tetragonal Cs3In2I7 (cesium indium iodide) (#139) was studied in r²SCAN+rVV10, where its mass density equals 4.49 g cm⁻³, its formation energy with respect to competing phases equals 26 meV atom⁻¹, its cohesive energy equals 2.66 eV/atom and its density of states at the Fermi level equals 0.16 per eV per atom.
anti-K2NiF4-type Ca4P2O (no spin) was studied in r2SCAN, where its mass density equals 2.61 g cm⁻³ and its cohesive energy equals 4.47 eV/atom.